DD-PBE0 on HSE06 geometries predicts that Ru on Zr's site in monoclinic ZrO2 in P21/c (charge -1, spin 1/2, about C1 symmetry, nucleus: Zr with 7 O at 2.05 to 2.29 Å, 3.33 Å from the atom with the most spin) (remark: hardly checked against measurements for such a metal; the isotropic part is numerically unsure by about 3 MHz; the isotropic part lacks core polarization) has a ⁹¹Zr Fermi contact term A_iso of -8.42 MHz.